Computed values

Q: What does r²SCAN+rVV10 give for cubic Laves phase SrPd2 (Fd-3m)?
A: The density of states within about 0.2 eV of the Fermi level is 0.381 states/eV per atom.

Task: estimate the PBE result for Nb2CN (Pmm2) (-2% (100) biaxial strain).
Answer: density of states within about 0.2 eV of the Fermi level 0.519 states/eV per atom, mean Fermi velocity 3.776 10⁵ m/s, energy relative to the unstrained cell 19.31 meV/atom and mean in-plane stress, positive in tension -14.34 GPa

Task: estimate the LDA result for MnP-type NiSi (-2.4% (010) biaxial strain).
Answer: density of states within about 0.2 eV of the Fermi level 0.234 states/eV per atom and mean in-plane stress, positive in tension -4.734 GPa

Task: estimate the PBE result for FeCuZnAl (P4mm) (at 8 gigapascals).
Answer: density of states within about 0.2 eV of the Fermi level 0.526 states/eV per atom, mean Fermi velocity 3.641 10⁵ m/s, spin polarisation near the Fermi level -29.67 % and largest spin moment on one atom 2.024 μB

Task: estimate the PBEsol result for BaNi2GeAs (C2/m).
Answer: density of states within about 0.2 eV of the Fermi level 0.650 states/eV per atom

Q: What does PBE give for TaNbCN (Cm) (at 3 gigapascals)?
A: The density of states within about 0.2 eV of the Fermi level is 0.518 states/eV per atom and the mean Fermi velocity is 3.384 10⁵ m/s.

Q: What does PBE give for Co3Cu4Ga (P3m1)?
A: The density of states within about 0.2 eV of the Fermi level is 0.565 states/eV per atom, the spin polarisation near the Fermi level is -43.45 % and the largest spin moment on one atom is 1.659 μB.

Q: What does PBEsol give for rock-salt ZrN (-1.6% [110] uniaxial strain)?
A: The density of states within about 0.2 eV of the Fermi level is 0.321 states/eV per atom, the mean Fermi velocity is 10.31 10⁵ m/s, the energy relative to the unstrained cell is 3.086 meV/atom and the uniaxial stress, positive in tension is -5.434 GPa.

Q: What does LDA (VWN) give for ThZn2 (P6/mmm)?
A: The density of states within about 0.2 eV of the Fermi level is 1.077 states/eV per atom and the mean Fermi velocity is 3.350 10⁵ m/s.

Q: What does r²SCAN give for ZrNb3N4 (R-3m) (at 6 gigapascals) (remark: doubtful)?
A: The density of states within about 0.2 eV of the Fermi level is 0.434 states/eV per atom.

Task: estimate the PBEsol result for fluorite-type PtGa2.
Answer: density of states within about 0.2 eV of the Fermi level 0.387 states/eV per atom and mean Fermi velocity 10.48 10⁵ m/s

Task: estimate the MS2 result for Sb2AlAs3 (I-4m2).
Answer: density of states within about 0.2 eV of the Fermi level 0.287 states/eV per atom

Task: estimate the LDA result for PtNi3GeSi3 (Pm).
Answer: density of states within about 0.2 eV of the Fermi level 0.331 states/eV per atom

Task: estimate the LDA result for HfWN2 (P-6m2) (at 4 GPa).
Answer: density of states within about 0.2 eV of the Fermi level 0.251 states/eV per atom and mean Fermi velocity 2.882 10⁵ m/s

Q: What does PBEsol give for LaRh2Ge2 (I4/mmm) (lattice fixed to that of LaNi2Ge2)?
A: The density of states within about 0.2 eV of the Fermi level is 0.646 states/eV per atom.

Task: estimate the LDA (VWN) result for SnCuO2 (P4mm).
Answer: density of states within about 0.2 eV of the Fermi level 0.409 states/eV per atom and mean Fermi velocity 3.376 10⁵ m/s